Computed values

With DFT-PBEsol, we obtain for Pca2₁ HfO2 with 3.12% Ca on cation sites, compensated by vacancies on 1.56% of O sites ((001) layer strained biaxially by +2%, random alloy modelled by a single Hf31CaO63 SQS, no domain walls, long axis as 1 and polarization direction as 3, fluorite taken as the nonpolar reference) (remark: not checked against measurements) a piezoelectric tensor component e33 of -1.90 C/m2, a piezoelectric tensor component e31 of -2.73 C/m2, a piezoelectric tensor component e32 of -1.77 C/m2, a piezoelectric tensor component e15 of -0.55 C/m2 and a piezoelectric tensor component e24 of 0.42 C/m2.

Calculations on Lu- and Ta-codoped o-Hf0.5Zr0.5O2 (Pca2₁), Lu at 12.5% and Ta at 12.5% of the cation sublattice (stress-free, one Hf12Zr12Lu4Ta4O64 SQS, monodomain, 1 = long axis, 3 = polarization direction with fluorite as the nonpolar reference) with DFT-r2SCAN (remark: not checked against measurements) yield a piezoelectric tensor component e33 of -1.43 C/m2, a piezoelectric tensor component e31 of -2.21 C/m2, a piezoelectric tensor component e32 of -1.68 C/m2, a piezoelectric tensor component e15 of -0.36 C/m2 and a piezoelectric tensor component e24 of 0.69 C/m2.

With DFT-HSE06, we obtain for wurtzite AlN with Dy on 16.7% of the cation sites (stress-free, one quasi-random Al40Dy8N48 cell, single domain) (remark: not checked against measurements) a piezoelectric tensor component e33 of 1.72 C/m2, a piezoelectric tensor component e31 of -0.71 C/m2, a piezoelectric tensor component e15 of -0.37 C/m2 and an effective piezoelectric stress coefficient e31,f of a clamped film of -1.40 C/m2.

With DFT-r2SCAN, we obtain for polar orthorhombic (Pca21) ZrO2 with Nb on 6.25% of the cation sites and N on 3.12% of the anion sites (stress-free, one Zr30Nb2O62N2 SQS, monodomain, 1 = long axis, 3 = polarization direction with fluorite as the nonpolar reference) (remark: not checked against measurements) a piezoelectric tensor component e33 of -1.57 C/m2, a piezoelectric tensor component e31 of -2.45 C/m2, a piezoelectric tensor component e32 of -2.21 C/m2, a piezoelectric tensor component e15 of -0.41 C/m2 and a piezoelectric tensor component e24 of 0.83 C/m2.

Calculations on polar orthorhombic (Pca21) Hf0.5Zr0.5O2 with Sc on 12.5% of the cation sites and Nb on 12.5% of the cation sites (stress-free, one quasi-random Hf12Zr12Sc4Nb4O64 cell, single domain, axis 1 the long one and 3 along the polarization as counted from fluorite) with DFT (LDA) (remark: not checked against measurements) yield a piezoelectric tensor component e33 of -1.61 C/m2, a piezoelectric tensor component e31 of -1.56 C/m2, a piezoelectric tensor component e32 of -1.65 C/m2, a piezoelectric tensor component e15 of -0.27 C/m2 and a piezoelectric tensor component e24 of 0.75 C/m2.

With DFT-r2SCAN, we obtain for Y-substituted wurtzite GaN (8.33% cation-site substitution) (film orientation (0001), +3% biaxial strain, single quasi-random Ga44Y4N48 supercell, mono-domain) (remark: not checked against measurements) a piezoelectric tensor component e33 of 1.47 C/m2, a piezoelectric tensor component e31 of -0.20 C/m2, a piezoelectric tensor component e15 of -0.11 C/m2 and an effective piezoelectric stress coefficient e31,f of a clamped film of -0.66 C/m2.

Calculations on polar orthorhombic (Pca2_1) Hf0.5Zr0.5O2, La on 3.12% of cation sites, Y on 3.12% of cation sites, compensating O vacancies on 1.56% of O sites (stress-free, one Hf15Zr15LaYO63 SQS, monodomain, 1 = long axis, 3 = polarization direction with fluorite as the nonpolar reference) with DFT-r2SCAN (remark: not checked against measurements) yield a piezoelectric tensor component e33 of -1.41 C/m2, a piezoelectric tensor component e31 of -1.66 C/m2, a piezoelectric tensor component e32 of -1.72 C/m2, a piezoelectric tensor component e15 of -0.27 C/m2 and a piezoelectric tensor component e24 of 0.62 C/m2.

Calculations on wurtzite-structure AlN containing 12.5 at.% zinc and 12.5 at.% tin relative to total cations (stress-free, Al36Zn6Sn6N48 SQS supercell, one configuration, monodomain) with DFT-PBEsol (remark: not checked against measurements) yield a piezoelectric tensor component e33 of 1.49 C/m2, a piezoelectric tensor component e31 of -0.65 C/m2, a piezoelectric tensor component e15 of -0.39 C/m2 and an effective piezoelectric stress coefficient e31,f of a clamped film of -1.12 C/m2.

With r²SCAN+rVV10, we obtain for Y-substituted wurtzite AlN (33.3% cation-site substitution) (film orientation (0001), 0% biaxial strain, single quasi-random Al32Y16N48 supercell, mono-domain) (remark: not checked against measurements) a piezoelectric tensor component e33 of 2.10 C/m2, a piezoelectric tensor component e31 of -0.82 C/m2, a piezoelectric tensor component e15 of -0.43 C/m2 and an effective piezoelectric stress coefficient e31,f of a clamped film of -1.95 C/m2.

With DFT-r2SCAN, we obtain for wurtzite AlN with P on 2.08% of the anion sites (stress-free, Al48PN47 cell, single domain) (remark: not checked against measurements) a piezoelectric tensor component e33 of 1.46 C/m2, a piezoelectric tensor component e31 of -0.56 C/m2, a piezoelectric tensor component e15 of -0.29 C/m2 and an effective piezoelectric stress coefficient e31,f of a clamped film of -0.96 C/m2.

With DFT-r2SCAN, we obtain for Pca2₁ ZrO2 with 3.12% Mg on cation sites, compensated by vacancies on 1.56% of O sites ((111) layer strained biaxially by -3%, random alloy modelled by a single Zr31MgO63 SQS, no domain walls, long axis as 1 and polarization direction as 3, fluorite taken as the nonpolar reference) (remark: not checked against measurements) a piezoelectric tensor component e33 of -2.31 C/m2, a piezoelectric tensor component e31 of -1.16 C/m2, a piezoelectric tensor component e32 of -2.22 C/m2, a piezoelectric tensor component e15 of -0.18 C/m2 and a piezoelectric tensor component e24 of 0.80 C/m2.

With DFT (LDA), we obtain for wurtzite AlN with Hf on 12.5% of the cation sites and compensating vacancies on 4.17% of the cation sites (stress-free, one quasi-random Al40Hf6N48 cell, single domain) (remark: not checked against measurements) a piezoelectric tensor component e33 of 2.69 C/m2, a piezoelectric tensor component e31 of -0.64 C/m2, a piezoelectric tensor component e15 of -0.28 C/m2 and an effective piezoelectric stress coefficient e31,f of a clamped film of -1.94 C/m2.

With DFT-PBEsol, we obtain for Pca2₁ Hf0.5Zr0.5O2 with 18.8% Tm on cation sites, compensated by vacancies on 4.69% of O sites (stress-free, one Hf13Zr13Tm6O61 SQS, monodomain, 1 = long axis, 3 = polarization direction with fluorite as the nonpolar reference) (remark: not checked against measurements; the polar phase is strongly distorted) a piezoelectric tensor component e33 of -0.43 C/m2, a piezoelectric tensor component e31 of 0.30 C/m2, a piezoelectric tensor component e32 of -0.60 C/m2, a piezoelectric tensor component e15 of 0.22 C/m2 and a piezoelectric tensor component e24 of 0.83 C/m2.

With r²SCAN+rVV10, we obtain for B-substituted wurtzite Al0.67Sc0.33N (16.7% cation-site substitution) (film orientation (0001), -3% biaxial strain, single quasi-random Al24Sc16B8N48 supercell, mono-domain) (remark: not checked against measurements) a piezoelectric tensor component e33 of 1.37 C/m2, a piezoelectric tensor component e31 of -0.83 C/m2, a piezoelectric tensor component e15 of -0.42 C/m2 and an effective piezoelectric stress coefficient e31,f of a clamped film of -1.51 C/m2.

With DFT-HSE06, we obtain for o-HfO2 (Pca2₁, polar) with 4.69% of O sites vacant and uncompensated (stress-free Hf32O61 cell, monodomain, 1 = long axis, 3 = polarization direction with fluorite as the nonpolar reference) (remark: not checked against measurements) a piezoelectric tensor component e33 of -1.57 C/m2, a piezoelectric tensor component e31 of -1.58 C/m2, a piezoelectric tensor component e32 of -1.33 C/m2, a piezoelectric tensor component e15 of -0.22 C/m2 and a piezoelectric tensor component e24 of 0.57 C/m2.

Calculations on polar orthorhombic (Pca21) HfO2 with Sn on 6.25% of the cation sites ((111) film at 0% biaxial strain, one quasi-random Hf30Sn2O64 cell, single domain, axis 1 the long one and 3 along the polarization as counted from fluorite) with r²SCAN+rVV10 (remark: not checked against measurements) yield a piezoelectric tensor component e33 of -1.63 C/m2, a piezoelectric tensor component e31 of -1.99 C/m2, a piezoelectric tensor component e32 of -1.56 C/m2, a piezoelectric tensor component e15 of -0.32 C/m2 and a piezoelectric tensor component e24 of 0.55 C/m2.

With DFT-PBEsol, we obtain for wurtzite ZnO with Na on 4.17% of the cation sites and In on 4.17% of the cation sites (stress-free, one quasi-random Zn44Na2In2O48 cell, single domain) (remark: not checked against measurements) a piezoelectric tensor component e33 of 1.32 C/m2, a piezoelectric tensor component e31 of -0.64 C/m2, a piezoelectric tensor component e15 of -0.49 C/m2 and an effective piezoelectric stress coefficient e31,f of a clamped film of -1.34 C/m2.

Calculations on wurtzite-structure AlN containing 8.33 at.% calcium and 8.33 at.% titanium relative to total cations (film orientation (0001), -1% biaxial strain, single quasi-random Al40Ca4Ti4N48 supercell, mono-domain) with r²SCAN+rVV10 (remark: not checked against measurements) yield a piezoelectric tensor component e33 of 1.45 C/m2, a piezoelectric tensor component e31 of -0.60 C/m2, a piezoelectric tensor component e15 of -0.40 C/m2 and an effective piezoelectric stress coefficient e31,f of a clamped film of -1.14 C/m2.

Calculations on wurtzite-structure AlN containing 16.7 at.% magnesium and 16.7 at.% zirconium relative to total cations (film orientation (0001), +1% biaxial strain, single quasi-random Al32Mg8Zr8N48 supercell, mono-domain) with r²SCAN+rVV10 (remark: not checked against measurements) yield a piezoelectric tensor component e33 of 2.69 C/m2, a piezoelectric tensor component e31 of -0.67 C/m2, a piezoelectric tensor component e15 of -0.23 C/m2 and an effective piezoelectric stress coefficient e31,f of a clamped film of -2.22 C/m2.

With r²SCAN+rVV10, we obtain for Pca2₁ Hf0.5Zr0.5O2 with 6.25% Dy on cation sites, compensated by vacancies on 1.56% of O sites (stress-free, one Hf15Zr15Dy2O63 SQS, monodomain, 1 = long axis, 3 = polarization direction with fluorite as the nonpolar reference) (remark: not checked against measurements) a piezoelectric tensor component e33 of -1.46 C/m2, a piezoelectric tensor component e31 of -1.31 C/m2, a piezoelectric tensor component e32 of -1.60 C/m2, a piezoelectric tensor component e15 of -0.19 C/m2 and a piezoelectric tensor component e24 of 0.65 C/m2.

Calculations on Mg-doped wurtzite Al0.67Sc0.33N with 12.5% cation substitution and compensating N vacancies on 4.17% of N sites (stress-free, Al26Sc16Mg6N46 SQS supercell, one configuration, monodomain) with DFT-r2SCAN (remark: not checked against measurements) yield a piezoelectric tensor component e33 of 2.69 C/m2, a piezoelectric tensor component e31 of -0.61 C/m2, a piezoelectric tensor component e15 of -0.23 C/m2 and an effective piezoelectric stress coefficient e31,f of a clamped film of -2.57 C/m2.

Calculations on polar orthorhombic (Pca2_1) Hf0.5Zr0.5O2, La on 6.25% of cation sites, Ce on 3.12% of cation sites, compensating O vacancies on 1.56% of O sites (stress-free, one Zr15Hf14La2CeO63 SQS, monodomain, 1 = long axis, 3 = polarization direction with fluorite as the nonpolar reference) with DFT-HSE06 (remark: not checked against measurements) yield a piezoelectric tensor component e33 of -1.33 C/m2, a piezoelectric tensor component e31 of -1.68 C/m2, a piezoelectric tensor component e32 of -1.46 C/m2, a piezoelectric tensor component e15 of -0.31 C/m2 and a piezoelectric tensor component e24 of 0.55 C/m2.

Calculations on wurtzite-structure AlN containing 8.33 at.% magnesium and 8.33 at.% silicon relative to total cations (stress-free, Al40Mg4Si4N48 SQS supercell, one configuration, monodomain) with DFT-HSE06 (remark: not checked against measurements) yield a piezoelectric tensor component e33 of 1.50 C/m2, a piezoelectric tensor component e31 of -0.59 C/m2, a piezoelectric tensor component e15 of -0.32 C/m2 and an effective piezoelectric stress coefficient e31,f of a clamped film of -1.04 C/m2.

Calculations on wurtzite-structure AlN containing 8.33 at.% zinc and 8.33 at.% zirconium relative to total cations (stress-free, Al40Zn4Zr4N48 SQS supercell, one configuration, monodomain) with DFT-HSE06 (remark: not checked against measurements) yield a piezoelectric tensor component e33 of 1.77 C/m2, a piezoelectric tensor component e31 of -0.65 C/m2, a piezoelectric tensor component e15 of -0.32 C/m2 and an effective piezoelectric stress coefficient e31,f of a clamped film of -1.30 C/m2.

Calculations on wurtzite-structure AlN containing 33.3 at.% calcium and 16.7 at.% tantalum relative to total cations (stress-free, Al24Ca16Ta8N48 SQS supercell, one configuration, monodomain) with DFT-HSE06 (remark: not checked against measurements; functionals disagree widely) yield a piezoelectric tensor component e33 of 1.97 C/m2.

Calculations on wurtzite-structure GaN containing 25 at.% magnesium and 25 at.% tin relative to total cations (stress-free, Ga24Mg12Sn12N48 SQS supercell, one configuration, monodomain) with DFT-HSE06 (remark: not checked against measurements) yield a piezoelectric tensor component e33 of 1.16 C/m2, a piezoelectric tensor component e31 of -0.50 C/m2, a piezoelectric tensor component e15 of -0.34 C/m2 and an effective piezoelectric stress coefficient e31,f of a clamped film of -0.86 C/m2.

Calculations on polar orthorhombic (Pca21) Hf0.5Zr0.5O2 with Y on 6.25% of the cation sites and compensating vacancies on 1.56% of the O sites ((111) film at -3% biaxial strain, one quasi-random Hf15Zr15Y2O63 cell, single domain, axis 1 the long one and 3 along the polarization as counted from fluorite) with DFT-r2SCAN (remark: not checked against measurements) yield a piezoelectric tensor component e33 of -1.95 C/m2, a piezoelectric tensor component e31 of -0.63 C/m2, a piezoelectric tensor component e32 of -1.84 C/m2, a piezoelectric tensor component e15 of -0.03 C/m2 and a piezoelectric tensor component e24 of 0.87 C/m2.

Calculations on polar orthorhombic (Pca21) ZrO2 with Sc on 6.25% of the cation sites and F on 3.12% of the anion sites (stress-free, one Zr30Sc2O62F2 SQS, monodomain, 1 = long axis, 3 = polarization direction with fluorite as the nonpolar reference) with DFT (LDA) (remark: not checked against measurements) yield a piezoelectric tensor component e33 of -1.62 C/m2, a piezoelectric tensor component e31 of -1.18 C/m2, a piezoelectric tensor component e32 of -1.64 C/m2, a piezoelectric tensor component e15 of -0.20 C/m2 and a piezoelectric tensor component e24 of 0.70 C/m2.

Calculations on wurtzite-structure AlN containing 16.7 at.% magnesium and 8.33 at.% tantalum relative to total cations (film orientation (0001), -2% biaxial strain, single quasi-random Al36Mg8Ta4N48 supercell, mono-domain) with r²SCAN+rVV10 (remark: not checked against measurements) yield a piezoelectric tensor component e33 of 1.35 C/m2, a piezoelectric tensor component e31 of -0.67 C/m2, a piezoelectric tensor component e15 of -0.42 C/m2 and an effective piezoelectric stress coefficient e31,f of a clamped film of -1.13 C/m2.

Calculations on B-substituted wurtzite Al0.75Sc0.25N (12.5% cation-site substitution) (stress-free, Al30Sc12B6N48 SQS supercell, one configuration, monodomain) with DFT-PBEsol (remark: not checked against measurements) yield a piezoelectric tensor component e33 of 2.99 C/m2, a piezoelectric tensor component e31 of -0.65 C/m2, a piezoelectric tensor component e15 of -0.22 C/m2 and an effective piezoelectric stress coefficient e31,f of a clamped film of -2.47 C/m2.

With DFT (LDA), we obtain for Ga-substituted wurtzite Al0.67Sc0.33N (8.33% cation-site substitution) (film orientation (0001), +2% biaxial strain, single quasi-random Al28Sc16Ga4N48 supercell, mono-domain) (remark: not checked against measurements) a piezoelectric tensor component e33 of 3.67 C/m2, a piezoelectric tensor component e31 of -0.81 C/m2, a piezoelectric tensor component e15 of -0.15 C/m2 and an effective piezoelectric stress coefficient e31,f of a clamped film of -4.26 C/m2.

Calculations on polar orthorhombic (Pca21) HfO2 with Mn on 3.12% of the cation sites and compensating vacancies on 1.56% of the O sites (stress-free, one quasi-random Hf31MnO63 cell, single domain, axis 1 the long one and 3 along the polarization as counted from fluorite) with DFT-PBEsol (remark: not checked against measurements) yield a piezoelectric tensor component e33 of -1.22 C/m2, a piezoelectric tensor component e31 of -1.45 C/m2, a piezoelectric tensor component e32 of -1.38 C/m2, a piezoelectric tensor component e15 of -0.21 C/m2 and a piezoelectric tensor component e24 of 0.64 C/m2.